First-principles data

Within HSE06 with spin–orbit coupling, rock salt scandium monophosphide in Fm-3m is found to have a S (undoped, τ ∝ 1/DOS, 300 K) of -2 μV/K, a S (undoped, τ ∝ 1/DOS, 600 K) of -4 μV/K and a S (undoped, τ ∝ 1/DOS, 900 K) of -6 μV/K. Within HSE06 with spin–orbit coupling, Ag2In2Se3S in C2 is found to have a S (undoped, τ ∝ 1/DOS, 600 K) of -972 μV/K and a S (undoped, τ ∝ 1/DOS, 900 K) of -646 μV/K.